{"formula": "cubic antiperovskite Mg₃SbN", "xc": "r2SCAN", "ε∞": 10.34}
{"formula": "Li₇Au₂N₃", "sg": "R3̄m, rhombohedral", "xc": "r2SCAN", "ρ_calc [g/cc]": 5.82, "energy above the convex hull of competing phases [meV per atom]": 80, "cohesive energy [eV atom⁻¹]": 3.06}